[HSE06] barium strontium manganese oxide BaSrMnO₄ [I4mm]: theoretical least direct gap = 2.04 eV
[HSE06] TlMnIBr₂ [P2₁/m]: theoretical least direct gap = 3.69 eV, theoretical band gap with spin-orbit coupling = 3.23 eV
[r2SCAN+rVV10] tantalum(V) oxybromide [C2/m]: theoretical least direct gap = 2.67 eV, theoretical band gap with spin-orbit coupling = 2.53 eV
[HSE06] indium(III) fluoride [Im-3]: theoretical least direct gap = 6.38 eV, theoretical band gap with spin-orbit coupling = 6.38 eV [measured: InF3 (R-3c): band gap = 8.2 eV]
[r2SCAN+rVV10] K3Cu3Ta2S8 [C2/c]: theoretical least direct gap = 2.49 eV, theoretical band gap with spin-orbit coupling = 2.35 eV
[HSE06] Tb(SO₄)F·H₂O [P2₁/c] (remark: 4f levels left out): theoretical least direct gap = 8.06 eV
[GW (G0W0@r2SCAN)] MgZn2S3 [Imm2]: theoretical least direct gap = 4.23 eV, quasiparticle weight at valence top = 0.78, quasiparticle weight at conduction bottom = 0.82, theoretical band gap with spin-orbit coupling = 4.21 eV, theoretical least direct gap with spin-orbit coupling = 4.21 eV
[HSE06] potassium erbium double sulfate [P2₁/c] (remark: 4f levels left out): theoretical least direct gap = 8.03 eV
[HSE06] CuP₂Se [Pbca]: theoretical least direct gap = 1.54 eV, theoretical band gap with spin-orbit coupling = 1.46 eV
[HSE06] calcium copper fluoride CaCuF₄ [I4₁/a]: theoretical least direct gap = 5.29 eV
[r2SCAN+U] rubidium nickel fluoride Rb₃NiF₇ [P4/mbm]: theoretical least direct gap = 1.36 eV
[HSE06] C19H16N4S [P-1]: theoretical least direct gap = 2.30 eV, theoretical band gap with spin-orbit coupling = 2.30 eV
[HSE06] Li10N3I [P-6m2]: theoretical least direct gap = 2.75 eV, theoretical band gap with spin-orbit coupling = 2.44 eV, theoretical least direct gap with spin-orbit coupling = 2.75 eV
[HSE06] AgAl₃As₂Se₂ [P-4m2]: theoretical least direct gap = 2.07 eV, theoretical band gap with spin-orbit coupling = 2.01 eV
[HSE06] calcium thorium bromide CaThBr₆ [Pmma]: theoretical least direct gap = 3.29 eV, theoretical band gap with spin-orbit coupling = 3.18 eV, theoretical least direct gap with spin-orbit coupling = 3.18 eV
[HSE06] Ba2GaSbO6 [Fm-3m]: theoretical least direct gap = 2.14 eV, theoretical band gap with spin-orbit coupling = 2.14 eV, theoretical least direct gap with spin-orbit coupling = 2.14 eV